| crystal | space group | case | theory | remark | result |
|---|---|---|---|---|---|
| a (001) superlattice of rutile TiO2 and SiO2 | - | 3 and 1 cation planes in turn, stress-free, space group Amm2 | r2SCAN+rVV10 | not checked against measurements | proportion of the valence band edge derived from oxygen states 0.99; Ti character of the CBM 0.87; O character of the CBM 0.10 |
| the reaction 9 Cu(P(CH3)3)Cp(g) + 13 Al(CH3)3(g) → Cu9Al4(s) + 9 AlCp(g) + 9 P(CH3)3(g) + 39 CH3(g) | - | - | rev-vdW-DF2 | this method missed its lab check, putting depositions too far uphill | electronic energy of reaction 70.37 eV; free energy change of the reaction at 200 °C, 1 bar of each gas 44.72 eV; free energy change of the reaction at 300 °C, 1 bar of each gas 40.20 eV; free energy change of the reaction at 400 °C, 1 bar of each gas 35.76 eV |
| bare Mo(110) | - | inhibitor layer of p-toluidine (bound by toluidine → C7H8N* + ½ H2), 1.54 nm² cell | r2SCAN+rVV10 | this method missed its lab check on layers' densities and losses | stepwise reaction energy per added molecule for a coverage increase from 0 to 0.7 molecules/nm² -3.72 eV; stepwise reaction energy per added molecule for a coverage increase from 0.7 to 1.3 molecules/nm² -3.34 eV; stepwise reaction energy per added molecule for a coverage increase from 1.3 to 2 molecules/nm² -2.45 eV; stepwise reaction energy per added molecule for a coverage increase from 2 to 2.6 molecules/nm² 0.68 eV |
| trivalent silicon defect bonded to three oxygen atoms near the SiO2/Si(001) interface in model 2 | - | 2.6 Å into the amorphous SiO2 from interface 1, total charge 0, reaction: Si-H + HF → Si-F + H2 | HSE06 + transition-state theory with a kT/h prefactor | one path at one site in one model; not checked against measurements | log10 of the zero-point-energy-corrected forward reaction frequency in Hz (s⁻¹) at 125 °C -6.4; log10 of the zero-point-energy-corrected forward reaction frequency in Hz (s⁻¹) at 400 °C 1.7; log10 of the backward rate constant in s⁻¹, including ZPE correction, at 125 °C -22.6; log10 of the backward rate constant in s⁻¹, including ZPE correction, at 400 °C -7.9 |
| gas-phase reaction Sc(MeCp)3 → Sc(cyclo[C(CH2)CHCHCHCH])(MeCp) + MeCpH | - | MeCpH: 1-methylcyclopentadiene | transition-state theory on r2SCAN-D4//PBE0-D3(BJ) with Lindemann falloff | the same calculation in ωB97M-V missed its lab check on main-group rates; the saddle lies below the separated products; a bond opens before this saddle, over an unknown barrier | log10 of the upper-bound rate coefficient in s⁻¹ (300 °C, 100 Pa N2 buffer gas) -1.6 |
| single Na impurity atom in a bond-switched amorphous SiO2 network at ordinary density | - | energetically preferred site of each cell, arithmetic mean over cells | DFT-r2SCAN | not checked against measurements; the glass is a bond-switching model; charge or spin leaves the guest in some cells | donor level (0/+) above Ev 5.80 eV |
| unsupported (-111) nanosheet comprising 6 cationic layers of m-HfO2 (P21/c) | - | bare, doped with 1 Zr for Hf per 44 Å² cell, dopants in the outermost cation layer | one-shot HSE06 on r2SCAN+rVV10 orbitals and geometries | not checked against measurements | solution energy (taking up monoclinic ZrO2 and giving off monoclinic HfO2) -0.115 eV per Zr |
| InP | F-43m | under a constant hydrostatic tension of 2 GPa, in tension along [100], other stresses relaxed, stress and strain counted from the hydrostatic state | DFT-PBEsol | - | true tensile stress at 1% strain 0.58 GPa; true tensile stress at 2.5% strain 1.49 GPa; true tensile stress at 5% strain 3.09 GPa; true tensile stress at 7.5% strain 4.77 GPa; true tensile stress at 10% strain 6.49 GPa; true tensile stress at 12.5% strain 8.22 GPa |
| HfO2 | Pca21 | Si on Hf's site next to Si on Hf's site, in its lowest form at each charge | DFT-HSE06 | not checked against measurements | relaxation volume of the defect with charge 0 -8.3 Å3; formation energy sensitivity to equibiaxial tensile strain in the (001) plane for the defect with charge 0, ∂E_form/∂ε -16 meV/%; dE_f/dε (uniaxial stress ∥ [100], tensile ε > 0, q = 0) -130 meV/% |
| Cu single atom + V_S(top) + V_S(bottom), nearest pair, in free-standing 1T-HfS2 monolayer | - | - | r2SCAN+rVV10 | this method missed its lab check | binding energy at the most stable site, relative to the free atom (positive = bound) 3.87 eV; penetration transition-state energy vs. free atom -2.86 eV; most favourable site energy per Cu atom relative to bulk Cu 0.26 eV; E_f of the penetration transition state (μ_Cu = bulk Cu) 1.28 eV; energy of the lowest-energy site referenced to the adatom on the pristine sheet -0.98 eV; saddle-point energy for permeation through the sheet, relative to an adatom on the pristine sheet 0.03 eV |
| As2Se3 | C2/m | H on Se's site, on the 4i site with 3 As neighbours at a mean 2.64 Å | DFT-HSE06 | this method missed its lab check | transition level (-/+) above Ev 0.56 eV; transition level (-/+) below Ec 0.46 eV |
| clean (110) surface of tungsten | - | reaction C3H7Si* → C3H7* + Si* at a full inhibitor layer of trichloro(propyl)silane (bound by Si(nPr)Cl3 → SiC3H7* + 3 Cl*; 1.3 per nm²), simulation cell cross-section 1.48 nm² | transition-state theory on r2SCAN+rVV10 | this method missed its lab check on layers' densities and losses | Arrhenius parameter Ea for the forward rate constant at 250 °C 1.54 eV; base-10 logarithm of the forward frequency factor in s⁻¹ at 250 °C 13.3; log10 of the forward reaction rate constant in s⁻¹, T = 250 °C -1.5; log10 of the forward rate per site in s⁻¹ at 250 °C, ignoring the reverse reaction -1.5 |